Simulation summary

Q: What does RPBE-D3//r2SCAN+rVV10 give for CF2 adsorbed on α-cristobalite SiO2(101) with 4.9 single silanols per nm² (coverage 0.61 per nm², reacted: CHOF2 (with OH from the surface, on Si)) (remark: the same calculation in r2SCAN+rVV10 missed its lab check; other products may be lower)?
A: The reactive adsorption energy E_ads vs. gas-phase adsorbate (more negative = stronger binding) is -1.33 eV.

Q: What does RPBE-D3//r2SCAN+rVV10 give for InMe3 adsorbed on Si(100)-(2×1), with one F on each dimer atom (coverage 0.85 per nm², reacted: split into InC2H6F (with F from the surface, unbound) and CH3 (on Si), 1 In-C bond opened) (remark: not checked against measurements; other products may be lower)?
A: The reactive adsorption energy E_ads vs. gas-phase adsorbate (more negative = stronger binding) is -1.24 eV.

Task: estimate the RPBE-D3//r2SCAN+rVV10 result for SiCl4 adsorbate on the clean (110) face of rutile-structured TiO2 (coverage 0.87 per nm², reacted: split into SiCl3 (on O and Ti) and Cl (on Ti), 1 Si-Cl bond opened) (remark: not checked against measurements; depends on the slab's thickness; other products may be lower).
Answer: reactive adsorption energy E_ads vs. gas-phase adsorbate (more negative = stronger binding) -1.71 eV

Task: estimate the rev-vdW-DF2 result for CF3 adsorbed on the clean NiSi(010) surface, indexed in the Pnma setting with b shortest (coverage 0.89 per nm², reacted: split into CF2 (on Si) and F (on Si), 1 C-F bond opened) (remark: not checked against measurements; the thin slab distorts; the surface is metastable, as it has a lower form; other products may be lower).
Answer: reactive adsorption energy E_ads vs. gas-phase adsorbate (more negative = stronger binding) -3.96 eV

Task: estimate the rev-vdW-DF2//r2SCAN+rVV10 result for HBr/m-HfO2(-111) (clean surface) (coverage 0.76 per nm², reacted: split into Br (on Hf) and H (on O), 1 Br-H bond opened) (remark: not checked against measurements; other products may be lower).
Answer: reactive adsorption energy E_ads vs. gas-phase adsorbate (more negative = stronger binding) -1.97 eV

Q: What does RPBE-D3//r2SCAN+rVV10 give for HF adsorbed on GaN(0001), with NH2 on three in four of the top Ga atoms and NH3 on the rest (coverage 0.95 per nm², reacted: split into F (on Ga) and H (on N), 1 F-H bond opened) (remark: not checked against measurements; the slab has an unscreened polarization field; other products may be lower)?
A: The reactive adsorption energy E_ads vs. gas-phase adsorbate (more negative = stronger binding) is -1.24 eV.

Q: What does rev-vdW-DF2 give for GaEt3 adsorbed on bare NiAl(110) (coverage 1.08 per nm², reacted: split into GaC4H10 (on Al and Ni) and C2H5 (on Al and Ni), 1 Ga-C bond opened) (remark: the same calculation in r2SCAN+rVV10 missed its lab check; other products may be lower)?
A: The reactive adsorption energy E_ads vs. gas-phase adsorbate (more negative = stronger binding) is -1.38 eV.

Q: What does rev-vdW-DF2 give for H2O2 on clean Ti(0001) (coverage 0.84 per nm², reacted: split into 2 × OH (on Ti), 1 O-O bond opened) (remark: the same calculation in r2SCAN+rVV10 missed its lab check; the program warned about an electronic state)?
A: The reactive adsorption energy E_ads vs. gas-phase adsorbate (more negative = stronger binding) is -8.89 eV.